* Zr3Nb2N5 in C2/m, (110) surface, 12.0 Å film: HSE12 (remark: doubtful: it includes the strain energy of another functional's geometry) E_surf 2.32 J m-2
* Pd12AuIn3 in P4/mmm, Pb_In (site 2 of 2), 1-in-6 replacement: r2SCAN+SOC (remark: doubtful: it includes the strain energy of another functional's geometry) substitution energy 0.87 eV
* GaAlPSb in Pm, Ge substituting for Sb (site 2 of 2), 1 in 8: MACE-MPA-0 (machine-learned potential) substitution energy 0.46 eV
* (11-20)-oriented MgIr2Zn6 surface in R-3m, 10.9 Å thick: HSE06 hybrid DFT (remark: doubtful: it includes the strain energy of another functional's geometry) E_surf 1.06 J m-2